Calculated properties

At the LAK ΔSCF on r2SCAN geometries level, an O atom (neighbours Zn at 1.95 Å (which has 4 O), Zn at 1.97 Å (4 O), Zn at 1.99 Å (2 O), Zn at 2.01 Å (3 O); 2.48 Å from the defect) at an O vacancy holding one H (charge -1; as H on metal; the missing O was bonded to 1 In and 3 Zn; nearest metals Zn at 1.6 Å, Zn at 1.8 Å, In at 2.0 Å, Zn at 2.1 Å and Zn at 3.5 Å) in amorphous In-Ga-Zn oxide (In:Ga:Zn = 1:1:4) (remark: not checked against measurements; a learned potential made the glass; it may ionize in a larger cell; metals trap two of the electrons, and in HSE06 such forms are almost never as stable as charge +1; without the cell's charged background, about 0.2 eV higher per unit of positive charge) shows a ΔBE(O 1s) relative to the O mean in the defect-free film of -0.07 eV.